LAK on r2SCAN geometries run on low-density amorphous InGaZnO4 (4.75 g/cm³), Ga atom (neighbours O at 1.79, 1.80 and 1.84 Å; nearest metal Zn at 2.85 Å; 1.9 Å from the defect) at an O vacancy (charge +1; the missing O was bonded to 2 In and 1 Ga; nearest metals In at 1.6 Å, Ga at 1.9 Å, Zn at 2.5 Å, In at 2.8 Å and Ga at 3.0 Å) (remark: a learned potential made the glass; this form is never the stable one in HSE06) finished: local s spin magnetization inside the PAW sphere = 0.021 electrons, atomic p spin population (PAW sphere) = 0.052 electrons, d-orbital spin population in the atom's PAW sphere = 0.016 electrons